Simulation summary

InGeMoO6 (space group P4_2nm, No. 102) by r²SCAN+U => bulk elastic modulus 231 GPa